## CH₃CH₂OH* → CH₂CH₂OH* + H* on Mo(110) precovered with 10.7 F/nm², 1.12 nm² cell
r2SCAN+rVV10//rev-vdW-DF2 results
remark: not checked against measurements; the layer has a lower arrangement that the search missed
ΔE_rxn (species adsorbed separately): -0.12 eV

## decomposition of surface-bound C₂H₆ to surface-bound C₂H₅ and hydrogen adatom on Cu(111)
optB88-vdW//rev-vdW-DF2 results
remark: not checked against measurements
ΔE_rxn (species adsorbed separately): 1.00 eV

## otherwise clean Si(001)-2×1, with one Ga atom in the nearest like top site that isn't bonded to the site, reaction Cl* + H* → HCl(g) (recombinative desorption) at the two atoms of one dimer (Si-Cl and Si-H), 2.36 nm² cell
rev-vdW-DF2//r2SCAN+rVV10 results
remark: not checked against measurements
energy change of reaction, final state = separated products: 2.67 eV

## amorphous Si₃N₄ with surface densities of 4.3 NH₂ and 4.3 NH per nm², reaction [C2H3O2]* + WF6 → F* + [C2H3O2]WF5 at a full inhibitor layer of acetic acid (bound by AcOH + NH2* → C2H3O2* + NH3; 4.3 per nm²), 1.16 nm² cell
optB88-vdW//r2SCAN+rVV10 results
remark: not checked against measurements; its edge-sharing tetrahedra may be unusually reactive; one patch of a glass that a learned potential made; the slab has a lower form
ΔE, separated reactants → separated products: 0.17 eV

## Cu native-oxide surrogate, Cu₂O(100) with 5.6 bridging OH per square nanometer, reaction [C4H9O3P]H* + HfCl4 → [C4H9O3P]HfCl3* + HCl at a full inhibitor layer of butylphosphonic acid (bound by BuPO3H2 + OH* → PC4H10O3* + H2O; 5.6 per nm²), less one molecule per cell,, 1.43 nm² cell
optB88-vdW//r2SCAN+rVV10 results
remark: not checked against measurements; a chelated product may be lower; the reference layer relaxed to a lower form
ΔE, separated reactants → separated products: 0.79 eV

## the reaction CH3CH2C(O)CHCHCHCH* + O* → CH3CHC(O)CHCHCHCH* + OH* on Ni(111)
r2SCAN+rVV10//rev-vdW-DF2 results
remark: not checked against measurements; close to its periodic image, so may depend on the cell's size
ΔE_rxn (species adsorbed separately): -0.22 eV

## pristine amorphous HfO₂ surface, ligand transfer O* + TiF4 → O-TiF3* + F*, which hands F to a top Hf atom (originally bonded to 5 O), 1.19 nm² cell
rev-vdW-DF2//r2SCAN+rVV10 results
remark: not checked against measurements; one patch of a glass that a learned potential made
reaction energy relative to the separated reactants: -1.92 eV
reaction energy from the separated reactants to the product, at the best site found: -3.04 eV

## elementary step CHC* + * → C2* + H* on Mo₃Si(110) with Si termination
r2SCAN+rVV10//rev-vdW-DF2 results
remark: not checked against measurements
ΔE_rxn (species adsorbed separately): 0.48 eV

## reaction Ta(N(CH3)2)4(NH2)* → Ta(N(CH3)2)4(NH)* + H* on N-terminated ε-TaN(10-11)
rev-vdW-DF2 results
remark: this method puts whole depositions too far uphill
ΔE_rxn (species adsorbed separately): -1.49 eV

## amorphous InGaZnO4 with 6.9 OH per nm², reaction O-H* + O-AlEt2* → (O)2AlEt* + C2H6 (later ligand exchange; following O-H* + AlEt3 → O-AlEt2* + C2H6; the grafted Al is bonded to one O and one OH of the surface), 1.16 nm² cell
HSE06-D3(BJ)//r2SCAN+rVV10 results
remark: not checked against measurements; one patch of a glass that a learned potential made
ΔE_rxn (separated products, best site found): -0.32 eV

## clean rutile TiO₂(110) surface, etch step *OH + *OH → *O + H2O(g) (H2O forming from OH and a neighbouring OH; once the site has reacted with 2 HF), 1.15 nm² cell
ωB97M-V//r2SCAN+rVV10 results
remark: not checked against measurements; sensitive to the slab's thickness; the initial surface may have a lower form
reaction energy with the separated products as the final state: 2.27 eV
ΔE_r for forming the adsorbed products, before they desorb: 0.58 eV

## TiN (100), bare, reaction [C6H18NSi2]* + MoO2Cl2 → Cl* + [C6H18NSi2]MoO2Cl* at a full inhibitor layer of hexamethyldisilazane (bound by SiMe3(NHSiMe3) → Si2C6H18N* + ½ H2; 1.7 per nm²), 1.78 nm² cell
r2SCAN+rVV10 results
remark: not checked against measurements; in the adsorbed product the ligand only bridges to the surface; its electronic state is in doubt
energy change of reaction from isolated reactants to adsorbed products: -2.90 eV

## CH₂NH* → CH₂N* + H* on Ru/Si-terminated RuSi(110) with the CsCl structure
optB88-vdW//rev-vdW-DF2 results
remark: not checked against measurements
ΔE_rxn (species adsorbed separately): -0.31 eV

## Si0.5Ge0.5(100)-(2×1), with one H on each dimer atom, reaction Si-H* + SiH2Cl2 → Si-Cl* + SiH3Cl, 1.22 nm² cell
rev-vdW-DF2//r2SCAN+rVV10 results
remark: not checked against measurements; one random arrangement of the alloy
energy change of reaction from isolated reactants to adsorbed products: -0.26 eV
ΔE, separated reactants → separated products: -0.03 eV
reaction energy for desorption of the gaseous product: 0.23 eV

## a-As₂Se₃, reaction As-Se + H2O → As-OH + H-Se of one molecule with one As-Se bond, mean over 3 typical bonds
r2SCAN+rVV10 results
remark: this method missed its lab check on reaction energies; a learned potential made the glass; at some sites the attacked bond doesn't fully break
product-state energy with the free molecule plus empty glass as the zero of energy (negative = more stable): 0.71 eV

## elementary step *MoO₂ → *MoO + *O on tetragonal-phase MoSi₂(110) with mixed Mo/Si termination
RPBE//rev-vdW-DF2 results
remark: this method puts whole depositions too far uphill
ΔE_rxn (species adsorbed separately): 0.95 eV

## Al(CH₃CH(CH₂)CH₃)F* → Al(CH₃CH(CH₂)CH₃)* + F* on the Al/Co-terminated CoAl(110) surface
rev-vdW-DF2 results
remark: this method puts whole depositions too far uphill
ΔE_rxn (species adsorbed separately): 0.54 eV

## elementary step IrCl(CO)₃* → Ir(CO)₃* + Cl* on the Si-terminated (011) surface of IrSi (axes b < a < c)
RPBE//rev-vdW-DF2 results
remark: this method puts whole depositions too far uphill
ΔE_rxn (species adsorbed separately): -0.76 eV

## SiOCH model surface of methylated a-SiO₂ (2.8 Si-CH₃/nm², 1.4 OH/nm²), reaction O-H* + SiMe2(NMe2)2 → O-SiMe2(NMe2)* + HNMe2 (SiMe2(NMe2)2 = bis(dimethylamino)dimethylsilane), 1.45 nm² cell
ωB97M-V//r2SCAN+rVV10 results
remark: not checked against measurements; one patch of a glass that a learned potential made; the slab may have a lower form
energy change of reaction from isolated reactants to adsorbed products: -1.60 eV
ΔE, separated reactants → separated products: -1.14 eV
reaction energy for desorption of the gaseous product: 0.46 eV

## reaction Al(Me-amd)(C2H5)* → Al(Me-amd)* + C2H5* on Al-terminated θ-CuAl2(001), Me-amd: N,N'-dimethylacetamidinate
r2SCAN+rVV10//rev-vdW-DF2 results
remark: this method puts whole depositions too far uphill
ΔE_rxn (species adsorbed separately): 0.38 eV

## decomposition of surface-bound AlHF₂ to surface-bound AlF₂ and hydrogen adatom on Ru(0001)
r2SCAN+rVV10//rev-vdW-DF2 results
remark: this method puts whole depositions too far uphill
ΔE_rxn (species adsorbed separately): 0.04 eV

## elementary step *SiO → *O + *Si on the Al/Ir-terminated (110) surface of IrAl
rev-vdW-DF2 results
remark: not checked against measurements; a pose that displaces a surface atom is lower
ΔE_rxn (species adsorbed separately): 0.20 eV

## reaction SiOCH(CH2N(CH3)2)(CH3)* → dmap* + Si* on Ni/Si-terminated NiSi(111) precovered with 7.8 O per nm², 1.16 nm² cell, dmap: 1-dimethylamino-2-propoxide
rev-vdW-DF2 results
remark: not checked against measurements; the surface itself rearranges; the layer rearranges into a lower form than its reference; the layer has a lower arrangement that the search missed; the search may have missed a lower arrangement of the layer
ΔE_rxn (species adsorbed separately): -0.36 eV

## reaction Ti(CH2)* → Ti* + CH2* on Si-terminated C54-TiSi2(111)
optB88-vdW//rev-vdW-DF2 results
remark: this method puts whole depositions too far uphill
ΔE_rxn (species adsorbed separately): 0.25 eV

## reaction C₂H₆(a) → C₂H₅(a) + H(a) on RhSi(011) in the MnP structure with Si termination (axes b < a < c)
rev-vdW-DF2 results
remark: not checked against measurements
ΔE_rxn (species adsorbed separately): -0.30 eV

## the reaction cyclo[CH2CH2CH2CH2CH]* → cyclo[CH2CH2CH2CHCH]* + H* on Si-terminated ZrSi2(021) (axes c < a < b)
rev-vdW-DF2 results
remark: not checked against measurements
ΔE_rxn (species adsorbed separately): 0.07 eV

## decomposition of surface-bound CH₃CH₂CH₂CH to surface-bound CH₃CH₂CH₂C and hydrogen adatom on W(110)
rev-vdW-DF2 results
remark: not checked against measurements
ΔE_rxn (species adsorbed separately): -0.83 eV

## the reaction CH3OH* → CH2OH* + H* on Si-terminated tetragonal WSi2(112)
optB88-vdW//rev-vdW-DF2 results
remark: not checked against measurements
ΔE_rxn (species adsorbed separately): -0.47 eV

## decomposition of surface-bound CCN to surface-bound C2 and nitrogen adatom on Ir(111)
RPBE//rev-vdW-DF2 results
remark: not checked against measurements
ΔE_rxn (species adsorbed separately): 1.05 eV

## bare (101̄0) facet of AlN, etch step *AlCl2 + Cl2(g) → *AlCl2-Cl + Cl (on 1 Al and 1 N) (Cl2 splitting its Cl-Cl bond; once the site has reacted with 2 Cl2), 0.93 nm² cell
ωB97M-V//r2SCAN+rVV10 results
remark: not checked against measurements; other bonds change too; the product is barely a minimum; the product isn't quite the equation's
reaction energy relative to the separated reactants: -3.20 eV

## dissociation of adsorbed CH₃NCHC(CH₂)O into adsorbed CH₃NCC(CH₂)O and an adsorbed H atom on Ni-terminated δ-Ni₂Si(100) (axes b < a < c)
rev-vdW-DF2 results
remark: not checked against measurements
ΔE_rxn (species adsorbed separately): 0.70 eV

## NO* dissociation to N* and O* on the Al-terminated RuAl(100) surface
RPBE//rev-vdW-DF2 results
remark: not checked against measurements
ΔE_rxn (species adsorbed separately): -1.87 eV